Calculated properties

When Sr2PdIn3 in #194 is calculated with r2SCAN, the Pd NQCC (absolute value) is 9.54 MHz, the max. NQR freq. (Pd) is 2.86 MHz, the main component Vzz of the EFG tensor at In is -8.02 ×10²¹ V/m², the EFG asymmetry (In) is 0.59, the In NQCC (absolute value) is 150 MHz and the max. NQR freq. (In) is 24.2 MHz. When CuNiCo4S8 in #216 is calculated with r2SCAN, the Ni NQCC (absolute value) is 3.66 MHz, the max. NQR freq. (Ni) is 1.83 MHz, the main component Vzz of the EFG tensor at Co is -2.68 ×10²¹ V/m², the EFG asymmetry (Co) is 0.04, the Co NQCC (absolute value) is 27.2 MHz and the max. NQR freq. (Co) is 5.82 MHz. When ZrHTeBr in #160 is calculated with r²SCAN+rVV10, the H NQCC (absolute value) is 0.037 MHz, the max. NQR freq. (H) is 0.028 MHz, the main component Vzz of the EFG tensor at Te is -6.53 ×10²¹ V/m², the EFG asymmetry (Te) is 0.00, the main component Vzz of the EFG tensor at Br is 5.84 ×10²¹ V/m² and the EFG asymmetry (Br) is 0.00. When Cs2ZnS2 in #72 is calculated with r²SCAN+rVV10, the Zn NQCC (absolute value) is 5.48 MHz, the max. NQR freq. (Zn) is 1.61 MHz, the main component Vzz of the EFG tensor at S is -5.55 ×10²¹ V/m², the EFG asymmetry (S) is 0.32, the S NQCC (absolute value) is 9.32 MHz and the max. NQR freq. (S) is 4.74 MHz.